Simulation summary

GGA-PBEsol predicts that the (010) surface plane of orthorhombic CsPbBr3 (4.5-Å-thick slab) has a mean distance to the nearest neighbour of 2.918 Å, a distance between the film's outermost nuclei of 5.161 Å and a shortest distance between two atoms of 2.731 Å. GGA-PBE gives the (100) surface plane of orthorhombic Ti2IrNiGe2 in Pmn2_1 (7.7-Å-thick slab) a work function of 4.42 eV.